Computed values

Q: What does PBEsol, fully quasi-harmonic give for CsPaO3 (space group #221)?
A: The mean linear thermal expansion at 300 K in the full quasi-harmonic approximation by PBEsol is 7.7 10⁻⁶/K.

Q: What does PBEsol, fully quasi-harmonic give for Sm3InC (space group #221)?
A: The mean linear thermal expansion at 300 K in the full quasi-harmonic approximation by PBEsol is 8.7 10⁻⁶/K.

Task: estimate the PBEsol, fully quasi-harmonic result for TiMoP (space group #189).
Answer: mean linear thermal expansion at 300 K in the full quasi-harmonic approximation by PBEsol 7.3 10⁻⁶/K

Task: estimate the GGA-PBEsol result for BaSi (space group Cmcm).
Answer: mean linear thermal expansion at 300 K in the full quasi-harmonic approximation by PBEsol 13.8 10⁻⁶/K and share of the other modes' expansion at 300 K that stiffening modes cancel, by PBEsol 4 %

Task: estimate the GGA-PBEsol result for LiSn (space group #10).
Answer: mean linear thermal expansion at 300 K in the full quasi-harmonic approximation by PBEsol 27.8 10⁻⁶/K, share of the other modes' expansion at 300 K that stiffening modes cancel, by PBEsol 0.0 % and product of the bulk modulus at 0 K and the squared mean linear expansion at 300 K by PBEsol 22.3 J/(m³ K²)

Task: estimate the PBEsol, fully quasi-harmonic result for cubic antiperovskite copper palladium nitride.
Answer: mean linear thermal expansion at 300 K in the full quasi-harmonic approximation by PBEsol 11.5 10⁻⁶/K

Task: estimate the PBEsol, fully quasi-harmonic result for NbH2 (space group P63mc).
Answer: mean linear thermal expansion at 300 K in the full quasi-harmonic approximation by PBEsol 5.5 10⁻⁶/K

Q: What does GGA-PBEsol give for PuCr2B6 (space group Immm)?
A: The mean linear thermal expansion at 300 K in the full quasi-harmonic approximation by PBEsol is 5.5 10⁻⁶/K and the share of the positive part of the expansion at 300 K that modes with a negative Grüneisen parameter cancel, by PBEsol is 0.0 %.

Q: What does PBEsol, fully quasi-harmonic give for LiHgCd2 (space group #63)?
A: The mean linear thermal expansion at 300 K in the full quasi-harmonic approximation by PBEsol is 38.6 10⁻⁶/K.

Task: estimate the GGA-PBEsol result for Ga2Al7 (space group Cmmm).
Answer: mean linear thermal expansion at 300 K in the full quasi-harmonic approximation by PBEsol 27.1 10⁻⁶/K and share of the other modes' expansion at 300 K that stiffening modes cancel, by PBEsol 0.0 %

Q: What does GGA-PBEsol give for Ti3Mo2Ga3H (space group #193)?
A: The mean linear thermal expansion at 300 K in the full quasi-harmonic approximation by PBEsol is 12.8 10⁻⁶/K and the share of the other modes' expansion at 300 K that stiffening modes cancel, by PBEsol is 0.0 %.

Task: estimate the GGA-PBEsol result for HoAg2Al (space group #225).
Answer: mean linear thermal expansion at 300 K in the full quasi-harmonic approximation by PBEsol 20.2 10⁻⁶/K, share of the other modes' expansion at 300 K that stiffening modes cancel, by PBEsol 0.0 % and mismatch with 21 × 10⁻⁶/K of the mean linear thermal expansion at 300 K by PBEsol 3.5 10⁻⁶/K

Task: estimate the PBEsol, fully quasi-harmonic result for YbPdTl (space group #189).
Answer: mean linear thermal expansion at 300 K in the full quasi-harmonic approximation by PBEsol 17.0 10⁻⁶/K

Task: estimate the PBEsol, fully quasi-harmonic result for tetragonal lanthanum dicarbide (space group #139).
Answer: mean linear thermal expansion at 300 K in the full quasi-harmonic approximation by PBEsol 9.7 10⁻⁶/K

Q: What does PBEsol, fully quasi-harmonic give for LaTc2P2 (space group I4/mmm)?
A: The mean linear thermal expansion at 300 K in the full quasi-harmonic approximation by PBEsol is 9.3 10⁻⁶/K.

Q: What does GGA-PBEsol give for La3Po4 (space group Cmmm)?
A: The mean linear thermal expansion at 300 K in the full quasi-harmonic approximation by PBEsol is 12.5 10⁻⁶/K and the share of the positive part of the expansion at 300 K that modes with a negative Grüneisen parameter cancel, by PBEsol is 1 %.